Simulation summary

Compound & Space group & Case & Functional & Remark & Result & experiment \\
\hline
As2 Na1 O6 Rb2 Sc1 & P-3m1, no. 164 & - & r2SCAN meta-GGA & - & density 4.22 g/cm3; energy relative to competing phases 45 meV/atom; atomization energy per atom 4.56 eV atom⁻¹ & - \\
In1 Se2 Sn1 & R3m, no. 160 & - & vdW-DF-cx & - & density 5.63 g/cm3; energy relative to competing phases 72 meV/atom; density of states at the Fermi level 0.07 per eV per atom & - \\
SrCuIO6 & R3 & - & r²SCAN+rVV10 & - & enthalpy of formation -1.2 eV atom⁻¹ & - \\
Cr7 Fe5 Li10 O26 & P1, no. 1 & - & r²SCAN+U & the magnetic order is undecided & maximum local magnetic moment 3.99 Bohr magnetons; μ$_{0M}$ 0.56 T; magnitude of the spin polarization at the Fermi level 100 % & - \\
Ba1 Cu1 S3 Y1 & Cmcm, no. 63 & gap: HSE06, wavelength: 589, thickness: 500 & r²SCAN with independent particles and HSE06's gap, where absorption reaches 1 per μm & by direct transitions alone, 0.64 eV above the indirect gap & E(α = 1 μm⁻¹) 2.75 eV & - \\
GdBrF & R3m & - & r²SCAN+rVV10 & - & average volume per atom 22 Å3/atom & - \\
RbLi2SbS4 & I-42m & - & DFT (PBEsol) & - & calculated band-gap energy 2.0 eV & - \\
Na1 O3 V1 & C2/c, no. 15 & - & r²SCAN+rVV10 & - & magnetic moment 0.0 μ_B/atom & - \\
KMgNbOF5 & P4mm & - & r2SCAN meta-GGA & - & magnetic moment 0.0 μ_B/atom & - \\
MnZnGa & I4mm & - & r2SCAN meta-GGA & - & average volume per atom 15 Å3/atom & - \\
C1 Si1 & P-6m2, no. 187 & - & DFT (PBE) & - & calculated lowest direct bandgap 2.08 eV & C1 Si1 (3C, F-43m): smallest direct gap = 6.0 eV (298 K) \\
Gd2FeIr3Si4 & P-4m2 & - & r2SCAN meta-GGA & - & modulus of rigidity 111 GPa; modulus of elasticity 275 GPa & - \\
Na2CoO3 & Cmcm & - & HSE06 hybrid DFT & - & magnetic moment 0.0 μ_B/atom & - \\
Al3 Cu2 & P-3m1, no. 164 & - & r2SCAN meta-GGA & - & average volume per atom 15 Å3/atom & - \\
La1 P1 Ru1 & P4/nmm, no. 129 & - & DFT (PBE) & - & calculated band-gap energy 0.0 eV & - \\
B1 Os2 Ta1 & Pnma, no. 62 & - & DFT (PBE) & - & magnetic moment 0.0 μ_B/atom & - \\
LiBeSbF6 & P21 & - & r2SCAN meta-GGA & - & enthalpy of formation -2.9 eV atom⁻¹ & - \\
Ag2VO4 & P-1 & - & r²SCAN+U & - & average volume per atom 14 Å3/atom & - \\
Sr4MnO5 & R-3m & - & r²SCAN+U & - & average volume per atom 16 Å3/atom & - \\
Rb2KInF6 & R3 & - & r2SCAN meta-GGA & - & magnetic moment 0.0 μ_B/atom & - \\
Sr2AlOsO6 & C2 & - & HSE06 hybrid DFT & - & bandgap calculated with the HSE06 hybrid functional 2.33 eV & - \\
K1 Na1 Te1 & Pnma, no. 62 & - & HSE06 hybrid DFT & - & calculated lowest direct bandgap 2.89 eV & - \\
Ba1 Ni1 S2 Se1 Ti1 & Cmcm, no. 63 & - & r2SCAN meta-GGA & - & enthalpy of formation -1.5 eV atom⁻¹ & - \\
YFe4B & P6/mmm & - & r2SCAN meta-GGA & - & maximum local magnetic moment 2.80 Bohr magnetons; μ$_{0M}$ 1.24 T; magnitude of the spin polarization at the Fermi level 6 %; min(E$_{non}$-FM) − E$_{FM}$ 24 meV per magnetic atom & - \\